DFT results

Calculations on InSb (space group F-43m) doped with 2.3×10²⁰ cm⁻³ Se occupying 1.56% of the Sb sublattice (periodic array of neutral dopants, at the undoped r2SCAN+rVV10 lattice, no spin-orbit coupling) with LAK on r²SCAN geometries (remark: not checked against measurements; the band is ill-defined at some k-points; the Fermi level is uncertain; the sampled k-points may miss some valleys) yield a Fermi level relative to the conduction band minimum of 0.821 eV.

Calculations on the aqueous cleavage of the Ga-N bond of Ga(NH2)2(NH3)-NHGa(NH2)2(NH3) (a cluster model of GaN) by HF with H3O⁺ (3 further explicit waters, etchant at 1 mol/L, its parts already together, a path on which the metal first binds the new group) with LC-ωPBE-D3(BJ)/SMD//B3LYP-D4 (remark: this method missed its lab check; the change with temperature is unreliable; the metal has fewer neighbors than in many solids, so may react far more easily than its film; the metal may hold too few waters; ωB97M-V's barriers on metals are below measured ones; forms with a further bridge, which can be much lower, were left out) yield a log10 of the Eyring rate constant per bond (s⁻¹) at 80 °C and 1 M preassociated etchant of 2.8.

With HSE06 on r²SCAN geometries, we obtain for a Ga atom (bonded to 5 O; to 4 O without the defect; 3.44 Å from the defect) at an O vacancy holding two H (charge 0; as two H on metals; the missing O was bonded to 2 Ga and 1 Zn; nearest metals Ga at 1.8 Å, Zn at 2.0 Å, Ga at 2.8 Å, Zn at 3.2 Å and Zn at 3.3 Å) in amorphous Ga-Zn oxide (Ga:Zn = 1:5) (remark: such values missed their lab check; a learned potential made the glass; includes a lasting rearrangement of the glass; the sign means little, as η is near 1) a quadrupole interaction constant C_Q of the ⁷¹Ga nucleus of 7.7 MHz.

With harmonic transition-state theory on rev-vdW-DF2, we obtain for HCHO* → CH2* + O* on Rh(111) already carrying 3.0 × 10¹⁴ CH2CHCH2/cm² (1.01 nm² cell) (remark: this method missed its lab check on clean surfaces' barriers; any barrier to entering the layer is left out) a decadic logarithm of the reactive sticking coefficient at 300 °C in the absence of blocking by the layer of -4.0.